| formula | space group | case | theory | remark | result |
|---|---|---|---|---|---|
| the reaction CC(O)CHC(CF2)O* → CHC(CF2)O* + CCO* on Cu(111) | - | - | r²SCAN+rVV10//rev-vdW-DF2 | the same calculation in rev-vdW-DF2 missed its lab check; a lower path, on which other bonds change too, may exist | barrier height from the adsorbed reactant to the transition state 0.73 eV |
| gas-phase reaction As(tBu)Cl2 → AsCl2 + tBu | - | - | r²SCAN-D4//PBE0-D3(BJ) | - | bond dissociation enthalpy at 298 K 212.4 kJ/mol |
| Zr2Ga3 | Fdd2 | r2SCAN structure, axes c < a < b | HSE06 | - | Sharvin conductance per unit area through the (001) plane 0.475 ×10¹⁵ S/m²; Sharvin conductance per unit area through the (100) plane 0.336 ×10¹⁵ S/m²; Sharvin conductance per unit area through the (010) plane 0.305 ×10¹⁵ S/m²; Sharvin conductance per unit area through the (110) plane 0.333 ×10¹⁵ S/m²; Sharvin conductance per unit area through the (101) plane 0.439 ×10¹⁵ S/m²; Sharvin conductance per unit area through the (011) plane 0.456 ×10¹⁵ S/m² |
| oxygen vacancy near the GeO2/Ge(001) interface | - | 2.1 Å into the amorphous GeO2 from interface 1, total charge 0, reaction: Ge-Ge + H2 → Ge-H + H-Ge | HSE06 | one path at one site in one model; may include a change elsewhere in the stack; not checked against measurements | initial-state energy relative to the isolated neutral site and gas-phase H2 0.26 eV; transition-state energy, ETS, with the bare neutral site and H2 in the gas phase as the energy zero 2.88 eV; EFS relative to neutral site + H2(g) 0.89 eV |
| non-polar orthorhombic (Pbcn) Hf0.5Zr0.5O2 with Cd on 3.12% of the cation sites and compensating vacancies on 1.56% of the O sites | - | stress-free, one quasi-random Zr16Hf15CdO63 cell | r²SCAN | not checked against measurements | shortest cell edge in the pseudocubic setting 4.962 Å; intermediate pseudocubic lattice parameter 5.233 Å; length of the longest pseudocubic cell edge 5.732 Å |
| pristine β-Si3N4(0001) | - | O atom (bonded to O, and to Si of the surface) of intact adsorbed O2, coverage 0.67 per nm² | r²SCAN on r²SCAN+rVV10 geometries | the surface is metastable, as it has a lower form; at best metastable, as a reacted form is lower; less sure, as electrons probably drifted into a level that the hole pulls down | Bader charge of O with the core hole (hole charge included) -0.51 e; core-hole-induced increase in the adsorbate's Bader electron count (overestimates CT) 0.59 |
| clean Ir(111) | - | O atom (in Cl3OW; bonded to W, and to Ir of the surface) of reacted WOCl4 (split into Cl3OW (on Ir) and Cl (on Ir)), coverage 0.98 per nm² | r²SCAN ΔSCF on r²SCAN+rVV10 geometries | not checked against measurements; other products may be lower | O 1s BE shift (after adding the work function of the surface without adsorbates, reference: O attached to W in WOCl4 vapor) -3.02 eV; initial-state part of BE(O 1s) + Φ(adsorbate-free surface) − BE(1s of W-bonded O in WOCl4 gas) -0.27 eV; screening term in ΔEB(O 1s) relative to W-bound O in WOCl4(g), with the adsorbate-free work function φ added to the Fermi-referenced EB -2.75 eV |
| AlMe3 adsorbed on Mo(110), with half a layer of O in threefold hollows (2×1) | - | coverage 0.89 per nm², intact | RPA@PBEsol//r²SCAN+rVV10 | not checked against measurements; counts from the monomer, though the vapour can be largely dimers; at best metastable, as a reacted form is lower in r2SCAN+rVV10 | E_ads (negative for stable adsorption) -1.19 eV |